Calculated properties

MgCdZnSe3 (space group Cm), neutral Se vacancy (next to 2 Cd, 1 Mg and 1 Zn), 36-atom cell, from the pure elements
functional: AM05
remark: doubtful: it includes the strain energy of another functional's geometry
formation energy: 2.87 eV